Calculated properties

LDA gives GeSi2N4 (R3m) (at 4 GPa) an electron effective mass of 0.37 m0.
r2SCAN+rVV10 predicts that SbFeO3 (R3m) (-1.5% uniaxial strain along [0001]) has an electron effective mass of 2.56 m0.
PBEsol gives tetragonal GaAl₆Sb₇ (#119) (ε_biax = -0.5% in the (001) plane) (remark: doubtful) an electron effective mass of 0.15 m0.
PBE gives tetragonal Li₆NBr₃ (#87) (-3% uniaxial strain parallel to [100]) an electron effective mass of 0.35 m0.
PBE+D3(BJ) predicts that orthorhombic BiTaF₈ (#65) (remark: doubtful) has an electron effective mass of 1.17 m0.
r2SCAN gives orthorhombic Sr₂HfTiO₆ (#38) an electron effective mass of 2.42 m0.
PBEsol predicts that tetragonal RbLiMgF₄ (#123) (pressure: 8 GPa) has an electron effective mass of 0.57 m0.
PBEsol gives rhombohedral MgAl₂SnO₆ (#155) an electron effective mass of 0.31 m0.
PBE+D4 gives β-tridymite SiO₂ (#194) an electron effective mass of 0.57 m0. As measured, SiO2 (amorphous) has an electron mass of 0.5 m_e (film, tunnelling effective mass, thermally grown thin oxide, Fowler-Nordheim tunnelling).
r2SCAN+rVV10 predicts that monoclinic YLuSi₂O₇ (#12) (ε_biax = -1.5% in the (100) plane) has an electron effective mass of 0.50 m0.
PBEsol gives monoclinic Na₂CO₃ (#12) (ε_biax = -1% in the (010) plane) an electron effective mass of 0.62 m0.
PBEsol+U gives tetragonal ZrGeO₄ (#119) an electron effective mass of 0.62 m0.
PBE predicts that tetragonal HfZrGe₂O₈ (#82) (ε_biax = +1% in the (001) plane) has an electron effective mass of 0.81 m0.
LDA gives Hf3SnO8 (Pmm2) an electron effective mass of 0.44 m0.
PBE+D3 predicts that hexagonal AlB₅N₆ (#189) (-3% uniaxial strain parallel to [11̄00]) (remark: doubtful) has an electron effective mass of 0.70 m0.
PBEsol gives rhombohedral MgPbZn₄S₆ (#160) an electron effective mass of 0.94 m0.
PBE gives orthorhombic Na₂RbS₃ (#38) an electron effective mass of 0.55 m0.
GFN1-xTB (tight binding) predicts that SnC2Si9 (P3) (+2% biaxial strain in the (0001) plane, other dimensions held) (remark: doubtful) has an electron effective mass of 0.53 m0.
PBEsol gives monoclinic In₃Ga₂AlN₆ (#8) an electron effective mass of 0.10 m0.
MS2 gives trigonal GaBN₂ (#156) an electron effective mass of 0.34 m0.
LDA predicts that rhombohedral ZnSnO₃ (#161) (ε_biax = +3% in the (0001) plane) has an electron effective mass of 0.14 m0.
r2SCAN predicts that Mg2TiO4 (P4122) has an electron effective mass of 3.40 m0.
SCAN predicts that monoclinic InGa₃N₄ (#6) (+2% strain along [010], no Poisson relaxation) has an electron effective mass of 0.12 m0.
r2SCAN gives trigonal Al₃PAs₂ (#156) an electron effective mass of 0.32 m0.
PBE+D3 gives zinc-blende AlP (+0.75% [110]/[001] shear strain) (remark: doubtful) an electron effective mass of 0.32 m0.
PBEsol gives trigonal Mg₃Zn₅O₈ (#156) (+2% (112̄0) biaxial strain, out-of-plane dimension fixed) an electron effective mass of 0.23 m0.
PBEsol gives trigonal InAlN₂ (#156) an electron effective mass of 0.14 m0.
r2SCAN predicts that anti-bixbyite Mg₃P₂ has an electron effective mass of 0.33 m0.
PBEsol gives ZrSiC2 (P3m1) (P3m1 order with 38% unlike pairs) an electron effective mass of 0.28 m0.
PBE predicts that orthorhombic GeSiO₄ (#65) has an electron effective mass of 0.32 m0.
PBEsol gives rhombohedral AlGa₃O₆ (#146) an electron effective mass of 0.27 m0.
AM05 gives orthorhombic Pb₃ZrTi₂O₉ (#65) an electron effective mass of 0.69 m0.